Within r2SCAN+rVV10, Fr4TlBr5 in R-3m is found to have a volume of 46.7 Å³ per atom.

Within HSE06, Ba₂HfMoO₆ in P4/mmm is found to have a calculated band gap of 0.00 eV.

Pr₂FeAlO₆ in I4/mmm was studied in r2SCAN, where its density equals 6.80 g/cm³ and its energy above competing phases equals 69 meV/atom.

Li₅Mn₂Ir₇Ga₆ in P4̄m2 was studied in PBE, where its volume equals 13.7 Å³ per atom.